Simulation summary

Crystal & Symmetry & Case & Method & Result \\
\hline
Ti2N2ClBr & Pmm2, No. 25 & - & GW (G₀W₀@PBE) & theoretical band gap 1.5 eV \\
Ga3In9Se6TeS5 & P31m, No. 157 & under biaxial strain of -3% in the (0001) plane & PBE+D3(BJ) & me* 0.14 m₀ \\